HSE predicts that Ag1 Al3 Ba1 [I4mm] has a lowest optical phonon at the zone centre (negative if imaginary) of 93.55 cm⁻¹.